First-principles data

bond scission in SiF3I* yielding SiF2I* + F* on Si-terminated HfSi(210) (axes chosen so that b < c < a) by harmonic transition-state theory on RPBE//rev-vdW-DF2 (remark: only an estimate, as no saddle converged) -> log10 of the forward rate coefficient in s⁻¹ at 200 °C 4.2, log10 of the forward rate coefficient in s⁻¹ at 300 °C 5.5, log10 of the forward rate coefficient in s⁻¹ at 400 °C 6.4, 300 °C reverse rate constant per site at unit coverages, log10(k/s⁻¹) -4.7, log10 of the reactive sticking coefficient at 300 °C -10.5